According to r2SCAN, Pt diffusion along the Cu(111)/Si-terminated 3C-SiC(111) coincidence interface (13:9 supercell match, relative rotation 13.9°, with the strain (-1.4% and -1.4%) applied to SiC) (remark: this method missed its lab check; an idealized interface) has a relative energy of substitutional Pt, referenced to the most stable Pt state there of 0.00 eV and an energy of the Pt_Cu–V_Cu pair relative to the most stable Pt state there of 1.00 eV.